Calculated properties

[r2SCAN] Al6 Au12 Ba1 (R-3m, No. 166): optical dielectric constant (real part, 633 nm) = -20, imaginary relative permittivity (2nk) at 633 nm = 16